First-principles data

LuAuAl [P-62m, #189], gold diffusion via vacancies, path: the easiest that leads in all three directions; r2SCAN on a learned potential's paths; E_m (3D): 3.95 eV
Mg₃ZnO₄ [P4/mmm, #123], oxygen vacancy, 1d site at (0.5, 0.5, 0.5); r2SCAN with HSE06 band edges; number of unpaired electrons in the +2 charge state: 0.00; number of unpaired electrons in the +1 charge state: 1; number of unpaired electrons in the 0 charge state: 0.00
AgCd₂InS₄ [I-42m, #121], sulfur vacancy; DD-RSH-CAM; transition level (+2/0) above E_v: 1.13 eV; transition level (+2/0) below E_c: 1.16 eV
AgAsTeO₆ [P-31c, #163], arsenic self-interstitial, chemical potentials set by the host's decomposition products; r2SCAN with HSE06 band edges (remark: further charges may be stable); midgap formation energy: 4.08 eV
BaTi₆O₁₃(001) [P-1, #2], top layer 2 O, then Ti, from the bulk band edges; DFT-HSE06; electron affinity χ: 3.9 eV
Ag₂CdSnSeS₃ [Cm, #8], antimony dopant on a tin site; r2SCAN+rVV10 with HSE06 band edges; number of unpaired electrons in the +1 charge state: 0.00; number of unpaired electrons in the 0 charge state: 1
PdO₂ [R-3m, #166]; r2SCAN+rVV10; energy cost of exfoliation per unit area (ΔE_exf): 13.3 meV/Å^2; energy per atom required to isolate a layer from the bulk: 35 meV atom⁻¹; exfoliation energy for a more favorable stacking order: 26.6 meV/Å^2; ionization potential of the 2D sheet: 7.93 eV
CeGdGa₂I₂ [P3m1, #156]; DFT-HSE06; calculated band gap of the monolayer: 0.17 eV
MgCdO₂ [R-3m, #166], hydrogen interstitial; DFT-HSE06; donor level (+1/0) above E_v: 2.92 eV; donor level (+1/0) below E_c: 0.02 eV
GaAlAsP(11-20) [R3m, #160], top layer GaAlAsP, then GaAlAsP, from the bulk band edges; DFT-HSE06; IP: 5.7 eV
MnFe5Al6 [Cmmm], (001) surface, ending in MnFe2 over 3 Al and, on the other side, ending in 3 Al over 3 Fe; DFT-r2SCAN; average surface energy of the two slab faces: 2.40 J m⁻²; directionally averaged mean tensile surface stress f: 0.4 N/m
trirutile ZnTa₂O₆, tantalum vacancy; r2SCAN with HSE06 band edges; transition level (0/-5) above E_v: 1.53 eV; transition level (0/-5) below E_c: 2.94 eV
CsN₃O₄(100) [Pca2₁, #29], top layer O, then Cs and N, from the bulk band edges; DFT-r2SCAN; IP: 6.6 eV
MgZnSe₂(01-18) [R3m, #160], top layer MgZnSe₂, then MgZnSe₂, from the bulk band edges; DFT-HSE06; electron affinity χ: 3.8 eV
InP, Al migration by the interstitial mechanism, zinc-blende, charge +3; CCSD(T) embedded in RPA+; energy barrier for migration in three dimensions: 1.57 eV
Rb₃Mn₂Cl₇(112) [I4/mmm, #139], top layer a half layer of Cl, then Cl, Rb, a half layer of Cl and Mn; r2SCAN+U+rVV10; surface formation energy: 0.4 J m⁻²